Calculated properties

Formula; Space group; Case; Theory; Remark; Result
reaction ScCp3* → Sc(cyclo[CCHCHCHCH])Cp2* + H* on Al/Sc-terminated Al3Sc(111) precovered with 15.3 Al per nm²; -; 2.03 nm² surface supercell; harmonic transition-state theory on rev-vdW-DF2; "this method missed its lab check on clean surfaces' barriers; the barrier may be too high, as the path starts above the reactants' lowest state; the surface itself rearranges; a lower path, on which other bonds change too, may exist; the barrier may be too low, as DFT didn't follow the whole path; may be too fast, as any rise to the separated fragments isn't counted"; log10 of the reaction probability per gas-surface collision at 300 °C -2.3
α-cristobalite SiO2(101) with a single-silanol density of 4.9 nm⁻²; -; "band of the Si-O stretch of OH bonded to Si (mixed with the motion of the slab's own bonds; bend of OH bonded to Si; 5 modes per cell) at the reacting site before the step Hf-O-H* + TiCl4 → Hf-O-TiCl3* + HCl (earlier: HfCl4 binds at O-H and loses Cl as HCl, then H2O replaces the grafted group's Cl with OH, releasing HCl (three times)), 1.6 nm² supercell"; rev-vdW-DF2; such values missed their lab check in r2SCAN+rVV10; harmonic freq. (intensity-weighted avg.) 916 cm-1
boron diffusion along the (11-23)[1-100] symmetric tilt grain boundary in hexagonal close-packed ruthenium; -; -; DFT (PBEsol); the same calculation in r2SCAN missed its lab check; "total activation energy for diffusion along [1-100] 1.42 eV; total activation energy for diffusion along [11-2-2] 1.72 eV; activation energy difference relative to bulk diffusion, along the easiest direction -0.39 eV; effective boundary activation energy with segregation, Qgb + E_seg, minus the bulk activation energy (lowest-Q direction) -2.65 eV"
NH3* decomposition to NH2* + H* over Mo(110) in the presence of coadsorbed ethylcyclopentadienyl (EtCp) at 2.3 nm⁻²; -; 1.75 nm² surface supercell; rev-vdW-DF2; "this method missed its lab check on clean surfaces' barriers; any barrier to entering the layer is left out"; transition-state energy referenced to the vapour-phase reactant 0.03 eV
atomic I adsorbed on Si-terminated tetragonal MoSi2(112) precovered with 3.6 (Cp) per nm²; -; 1.65 nm² surface supercell; rev-vdW-DF2; "this method missed its lab check on clean surfaces; the search may have missed a lower arrangement of the layer"; adsorption energy E_ads (negative = bound) -2.11 eV
amorphous Ga-Zn oxide (Ga:Zn = 1:1); -; O atom (bonded to 1 Ga and 3 Zn at 1.86 to 2.01 Å), defect-free, quenched sample 8; r²SCAN with semicore states; "such values missed their lab check; a learned potential made the glass; the sign means little, as η is near 1"; ¹⁷O quadrupolar coupling constant C_Q 2.41 MHz
amorphous SiO2 between W(110) electrodes with 1.8 more O per nm²; -; "O vacancy (1.7 Å into the amorphous SiO2 from the electrode's outer plane; nearest its centre are Si at 1.1 Å, O at 1.9 Å and W at 2.0 Å) in a stack"; PBEsol on r²SCAN geometries; "atoms' shifts narrowly missed their lab check; one small model of the interface; the stack has a lower, rebuilt form"; "defect-induced initial-state Si 2p CLS of a single atom at 1.1 Å from the centre of the defect -0.26 eV; defect-induced initial-state O 1s CLS of a single atom at 1.9 Å from the centre of the defect -0.17 eV; defect-induced initial-state W 4f CLS of a single atom at 2.0 Å from the centre of the defect -0.34 eV; defect-induced initial-state W 4f CLS of a single atom at 2.2 Å from the centre of the defect -0.15 eV; defect-induced initial-state O 1s CLS of a single atom at 2.4 Å from the centre of the defect -0.24 eV; defect-induced initial-state O 1s CLS of a single atom at 2.6 Å from the centre of the defect 0.28 eV"
single F atom inserted into amorphous Ta75Si25; -; single-cell value, strongest binding site, Ta neighbor distances 2.18/2.18/2.23/2.25 Å, w/o ZPE; DFT (r2SCAN); "not checked against measurements; a learned potential made the glass"; solution energy per atom at the most stable site relative to F2 gas -2.43 eV
interstitial Ga near the a-Al2O3/a-InGaZn4O7 interface; -; located 0.2 Å inside the amorphous Al2O3 layer from interface 1, coordinated by 4 O at charge +3 and by 3 O + 2 Zn at charge +1; hybrid DFT (HSE06); "one site in one model; the defect moves or rebonds away from this site; its depth differs with its charge"; "total spin magnetisation in charge state +3 0.00 μB; shortest bond distance from the Ga atom, to a neighbouring O, charge state +3 1.822 angstrom; IAO charge of the Ga atom, charge state +3 1.05 e"
the reaction Ni(tmeda)(C2H5)Cl* → Ni(tmeda)(C2H4)Cl* + H* on Ni(111); -; tmeda: tetramethylethylenediamine; RPBE//rev-vdW-DF2; this method puts whole depositions too far uphill; surface reaction energy ΔE, each adsorbate in its own cell -0.10 eV
Ge(110), with one F on each top Ge atom; -; "etch step (*Ge)(*GeF)GeF2 + Cl2(g) → (*Ge)GeClF2 + *GeClF (Cl2 breaking the Ge-Ge chain bond; once the site has reacted with 1 F2), 1.36 nm² cell"; rev-vdW-DF2//r²SCAN+rVV10; not checked against measurements; product energy with respect to the separated reactants -2.36 eV
bare hexagonal La2O3(0001); -; ordered monolayer of the thiol C4H10S (R-SH → RS* + H*, R = butyl, H* on a surface anion), grafting density 4.99 molecules/nm², 2 per simulation cell; BEEF-vdW on rev-vdW-DF2 geometries; "not checked against measurements; includes a rearrangement of the surface"; per-molecule reaction energy ΔEr (from the uncoated surface and gaseous reactant, ΔEr < 0 favorable) -0.60 eV
cubic silicon; Fd-3m, #227; ruthenium replacing silicon at the Shockley partial of 30° character, Burgers vector 1/6⟨112⟩, line along ⟨110⟩, glide plane (111), core structure: glide set, with its core atoms paired along the line, one defect per 15.4 Å of line; HSE06 on r²SCAN geometries; the same calculation in r2SCAN missed its lab check; defect–dislocation binding energy for q = 0, positive for attraction 0.19 eV
near-surface diffusion of B deeper into Si/Ti-terminated Ti5Si3(0001); -; 2.1 B atoms/nm², from the lowest-energy site within 2.15 Å below the surface to the lowest-energy site at a depth of 2.15–4.3 Å; RPBE + harmonic transition-state theory on rescaled rev-vdW-DF2 geometries and vibrations; not checked against measurements; "common logarithm of the first-order rate constant (s⁻¹) at 200 °C -23.2; common logarithm of the first-order rate constant (s⁻¹) at 300 °C -16.8; common logarithm of the first-order rate constant (s⁻¹) at 400 °C -12.3"
non-crystalline In-Zn oxide of metal composition In:Zn = 1:5; -; "O atom (bonded to 4 Zn; 3.19 Å from the defect) at an O vacancy with one H 2.2 Å away (charge -1; as H on metal; the missing O was bonded to 4 Zn; the metals nearest to the vacant site are Zn at 1.6 Å, Zn at 1.6 Å, Zn at 1.9 Å, Zn at 2.3 Å and Zn at 3.4 Å)"; DFT (r2SCAN); "such values missed their lab check; a learned potential made the glass; it may ionize in a larger cell; metals trap two of the electrons, and in HSE06 such forms are almost never as stable as charge +1"; "¹⁷O quadrupolar coupling constant C_Q 1.69 MHz; quadrupole asymmetry parameter η 0.48"
bare amorphous InGaZnO4; -; band of the symmetric C-H stretch of CH3 bonded to Ga (one mode per cell) at the reacting site before the step AlMe2* → AlMe* + Me* (earlier: AlMe3 monomer dissociates at its bond to Me), 1.2 nm² supercell; DFT (PBEsol); "such values missed their lab check in r2SCAN+rVV10; one small patch, and a learned potential made the glass"; harmonic vibrational wavenumber ν̃ 2967 cm-1
non-crystalline Ga-Zn oxide of metal composition Ga:Zn = 5:1; -; "O atom (bonded to 3 Ga and 1 Zn; 2.55 Å from the defect) at an O vacancy with one H 2.9 Å away (charge -1; as H on metal; the missing O was bonded to 3 Ga; the metals nearest to the vacant site are Ga at 1.5 Å, Ga at 1.6 Å, Ga at 2.1 Å, Ga at 3.1 Å and Ga at 3.5 Å)"; DFT (r2SCAN); "not checked against measurements; a learned potential made the glass; metals trap two of the electrons; without the cell's charged background, about 0.2 eV higher per unit of positive charge; with the core hole its sign may differ"; "O 1s XPS binding energy shift (initial-state approximation) referenced to the mean of all O sites in the defect-free film -0.27 eV; defect-induced initial-state shift in the O 1s binding energy of the same atom -0.09 eV"
β-Si3N4(0001) surface terminated with 6.0 OH and 6.0 NH per nm²; -; "band of the rock of CH3 bonded to N (the 3rd highest in wavenumber of 3 such; 6 modes per cell) at the reacting site after the step O-H* + Hf(NMe2)4 → O-Hf(NMe2)3* + HNMe2, 1.5 nm² supercell"; r²SCAN+rVV10; "such values missed their lab check in r2SCAN+rVV10; the product may have lower forms"; "lower end of the band's harmonic frequency range 1076 cm-1; harmonic frequency ω of the band's highest-frequency mode 1099 cm-1"
Al on the Ta site at the (10-12) twin boundary in WC-type TaN; -; one segregated atom for every 0.69 nm² of boundary; DFT (PBEsol); not checked against measurements; solute-induced change in the work of separation per solute atom in the Rice-Wang model, solute staying where cleavage leaves it (negative = embrittling) -0.57 eV
t-HfO2:Ag (P42/nmc) with 6.25% Ag on the cation sublattice and 4.69% charge-compensating V_O on the O sublattice; -; cell and ions relaxed to zero stress, single Hf30Ag2O61 SQS cell; hybrid DFT (HSE06); "not checked against measurements; the tetragonal cell is distorted, and is tetragonal only on average"; average high-frequency dielectric constant ε∞ 4.37
an O vacancy with added N near the interface of orthorhombic Hf0.5Zr0.5O2(100) on amorphous SiO2; -; 0.7 Å into the orthorhombic Hf0.5Zr0.5O2 from interface 1; hybrid DFT (HSE06); "one site in one model; the defect moves or rebonds away from this site; includes a wider rearrangement of the stack; this method missed its lab check"; E(+3/+1) − Ev, orthorhombic Hf0.5Zr0.5O2 2.45 eV
substitutional hafnium (Hf_Al) near the interface in an amorphous HfO2-on-Al2O3 stack, both layers amorphous; -; 1.1 Å from interface 1 in a-Al2O3, coordinated by 5 O; TASK; "one site in one model; not converged with the cell's size; the same calculation in HSE06 missed its lab check"; +1/-1 CTL referenced to the VBM of amorphous HfO2 4.47 eV
tetragonal iridium oxide; P4_2/mnm, #136; V_Ir–Ar complex, Ar in 6-fold O coordination; DFT (r2SCAN); -; "Ar Bader charge 0.25 e; Ar Bader volume 15.2 Å³"
non-crystalline In-Ga oxide of metal composition In:Ga = 1:5; -; "Ga atom (bonded to 4 O; to 5 O without the defect; 1.67 Å from the defect) at an O vacancy (charge +2; the missing O was bonded to 2 In and 2 Ga; nearest metals Ga at 1.7 Å, Ga at 2.2 Å, In at 2.5 Å, In at 2.9 Å and Ga at 3.1 Å)"; DFT (r2SCAN); "such values missed their lab check; a learned potential made the glass; includes a lasting rearrangement of the glass; the sign means little, as η is near 1"; "nuclear quadrupole coupling constant C_Q of ⁷¹Ga 21.2 MHz; quadrupole asymmetry parameter η 0.94"
amorphous 4:2:3 indium-gallium-zinc oxide; -; "nearest metal to an H on metal at an O vacancy holding one H (charge -1; with two electrons trapped on metals)"; HSE06 ΔSCF on r²SCAN geometries; "not checked against measurements; a learned potential made the glass; some sites may ionize in a larger cell; some sites include a lasting rearrangement of the glass; most sites are probably less stable than at charge +1"; 1σ spread of the Ga 2p core-level binding-energy shift over 8 sites where that atom is Ga 0.27 eV
polar orthorhombic Hf0.5Zr0.5O2 (space group Pca2_1) with 6.25% of the cations replaced by Al and 6.25% by P; -; fully relaxed, one Hf14Zr14Al2P2O64 special quasirandom structure (SQS), single-domain, x_1 along the long axis and x_3 along P, with P referenced to fluorite; hybrid DFT (HSE06); "not checked against measurements; functionals disagree widely"; e33 -1.02 C/m2
fluorinated monoclinic HfO2(001), with 7.6 bridging F per nm², then modified (O replaced by 2 F: 0.9 per nm²); -; recoil ejection of HfF from the surface, kick along the outward normal to the group HfF as a whole with ligands that it shared with its neighbours, which has 5 Hf-O, 1 Hf-F and 1 F-Hf bonds to the surface and whose Hf lies 2.23 Å below the highest atom, 1.06 nm² cell at 0 K, one trajectory after a recoil of 27.05 eV, the departing fragment being the kicked atoms with any ligands that hung on them, less any that have broken away; r²SCAN molecular dynamics; -; "retarding force on the leaving fragment at 217.55 fs 0.17 eV/Å; retarding force on the leaving fragment at 243.5 fs -0.04 eV/Å; retarding force on the leaving fragment at 268.82 fs -0.57 eV/Å"
monoclinic zirconia; -; N–Ga defect pair (N_O–Ga_Zr), charge -1, spin 1/2, on the O site with 3 Zr at a mean 2.09 Å, about C1 symmetry, nucleus: O with 3 Zr at 2.05 to 2.17 Å, 2.8 Å from the atom with the most spin; r²SCAN on HSE06 geometries; this charge is never the stable one; "¹⁷O CQ 0.65 MHz; local spin population from Voronoi analysis 0.037 electrons"
OsAl; Pm-3m; Y migration by the vacancy mechanism, on Os's site, paired with a vacancy of Os; RPBE on r²SCAN geometries; "not checked against measurements; an upper bound; activation energies built on it missed their lab check"; "3D migration barrier 2.63 eV; E_saddle,max (solute hops) − E_min (solute–vacancy pair) 0.93 eV"
single Sb atom adsorbed at a close-packed step of Ir(100); -; -; transition-state theory on PBEsol with r²SCAN+rVV10's prefactor; the same calculation in r2SCAN+rVV10 missed its lab check on barriers; "k_edge per path for hopping along the step foot (T = 25 °C) 55 s⁻¹; k_edge per path for hopping along the step foot (T = 100 °C) 7900 s⁻¹; k_edge per path for hopping along the step foot (T = 250 °C) 2.3e+06 s⁻¹; k_edge per path for hopping along the step foot (T = 400 °C) 5.3e+07 s⁻¹"
WO(OH)F3 + H2O → WO(OH)2F2 + HF (gas-phase protonolysis); -; -; transition-state theory with Eckart tunneling on PW6B95-D3(BJ)//ωB97X-D3(BJ); the same calculation in ωB97M-V missed its lab check on rates; "log₁₀[k∞(100 °C)/(cm³ molec⁻¹ s⁻¹)] -16.0; log₁₀[k∞(200 °C)/(cm³ molec⁻¹ s⁻¹)] -15.7; log₁₀[k∞(300 °C)/(cm³ molec⁻¹ s⁻¹)] -15.5; log₁₀[k∞(400 °C)/(cm³ molec⁻¹ s⁻¹)] -15.3"
4H-SiC; P63mc; Al on Si's site next to a vacancy of Si, on the hexagonal site of Si and the quasi-cubic site of Si, net spin 2 μB at charge -1 and 3 μB at charge -2; DD-r²SCAN; "the same atoms are lower as another defect; the spin is unsure; may be a broken-symmetry spin state; the pair isn't bound at some charges; such barriers missed their lab check, and real ones can be far lower"; "electron capture barrier Eb (classical, CCD, initial charge state q = -1) 2.05 eV; nonradiative electron capture barrier in the Marcus approximation, charge state -1 before capture 1.93 eV"